Simulation summary

GGA-PBEsol run on SnSi2Ge3 (No. 119) finished: formation energy per atom = 0.06 eV per atom
r²SCAN+D3(BJ) run on BiSbS3 (No. 12) finished: formation energy per atom = -0.38 eV per atom
r²SCAN+rVV10 run on NbMoS4 (C2/m) finished: formation energy per atom = -1.16 eV per atom
DFT-LDA run on WAg4O4 (No. 139) finished: formation energy per atom = -0.82 eV per atom